formula; symmetry; system; functional; remark; substitution energy [eV]
cubic Si4Ge3C; P-43m; In on the Si site (InSi), 1 in 16; GGA-PBE; -; 0.66
orthorhombic AlGaInP3; Imm2; Se on the P site (SeP) (next to 2 Al and 2 In), 1 in 15; PET-OMat-S (machine-learned potential); -; -0.13
rhombohedral In3Te4; R-3m; P on the Te site (PTe) (3-fold site), 1 in 16; r²SCAN+D3(BJ); -; 1.07
orthorhombic TaLaN2O; Fmmm; Se on the N site (SeN) (6-fold site), 1 in 12; r²SCAN; doubtful: it includes the strain energy of another functional's geometry; 2.65
Hf2TiSe6; P-3m1; Nb substituting for Ti, 1 in 4; GGA-PBE; doubtful: it includes the strain energy of another functional's geometry; 0.98
Mo4SSe3Te4; P3m1; As substituting for Te (site 4 of 4), 1 in 12; LDA; doubtful: it includes the strain energy of another functional's geometry; 0.44
rhombohedral CdCs4AsP; R3m; Zn on the Cd site (ZnCd), 1 in 4; GGA-PBEsol; -; -0.22
monoclinic Al3Cu; C2/m; Sn on the Al site (SnAl) (next to 9 Al and 3 Cu), 1 in 27; SCAN; doubtful: it includes the strain energy of another functional's geometry; 0.82
tetragonal AlIn2Sb3; I-4m2; Pb on the Al site (PbAl), 1 in 5; GGA-PBE; doubtful: it includes the strain energy of another functional's geometry; 0.81
Cu4InGa3O8; P2/m; Sn substituting for Ga (site 1 of 3), 1 in 6; rev-vdW-DF2; doubtful: it includes the strain energy of another functional's geometry; 2.16
tetragonal WGeSi; P4/nmm; As on the Si site (AsSi), 1 in 8; AM05; doubtful: it includes the strain energy of another functional's geometry; 1.08
Cu2Al3; P-3m1; Au substituting for Cu, 1 in 12; PET-OMat-S (machine-learned potential); -; -0.24
trigonal GeSi5C5Sn; P3m1; Bi on the Si site (BiSi) (site 1 of 5), 1 in 20; r²SCAN+rVV10; doubtful: it includes the strain energy of another functional's geometry; 5.24
D022 zirconium trialuminide; -; Ga on the Al site (GaAl) (site 2 of 2), 1 in 27; PET-OMAD-S (machine-learned potential); -; -0.09
trigonal WSSe; P-3m1; As on the S site (AsS), under +1.5% of biaxial strain in the (0001) plane (on the ordered crystal's own axes), 1 in 8; GGA-PBE; doubtful: it includes the strain energy of another functional's geometry; 1.87
chalcopyrite cadmium germanium phosphide; -; Au on the Cd site (AuCd), 1 in 8; r²SCAN; -; 0.97
2H-SiC; P63mc; P substituting for C, 1 in 24; SCAN; doubtful: it includes the strain energy of another functional's geometry; 3.49
Ga2AsBi; R3m; Sn substituting for As, 1 in 13; r²SCAN; doubtful: it includes the strain energy of another functional's geometry; 0.61
HfTaB2; P4/mmm; Cl substituting for B (next to 4 Hf and 2 Ta), 1 in 16; r²SCAN; doubtful; -1.03
stannite-type ZnCu2GeTe4; -; Ni on the Cu site (NiCu), 1 in 8; r²SCAN; -; 0.37
Hf5C2N3; C2/m; Se substituting for N (site 2 of 2), 1 in 9; GGA-PBE; -; 3.73
trigonal Pt3TeSe5; P3m1; Bi on the Se site (BiSe) (site 3 of 5), 1 in 20; PBE+D3(BJ); -; 0.29
gamma titanium aluminide; -; Si on the Al site (SiAl), 1 in 16; r²SCAN; -; -0.34
InZr2C MAX phase; -; Zn on the In site (ZnIn), 1 in 8; r²SCAN; doubtful: it includes the strain energy of another functional's geometry; 1.04